Simulation summary

## freestanding HfO2 membrane with (101) faces and 8 cation layers, derived from the polar oIII polymorph (Pca2_1), polar axis c, with 1 × (O replaced by NH) on each face per 36 Å² cell
LDA on r2SCAN+rVV10 geometries results
remark: not checked against measurements; it may have no barrier to the lower form; sensitive to the arrangement of H; only metastable
vacuum level at the polarization's positive face minus that at its negative face: -1.75 eV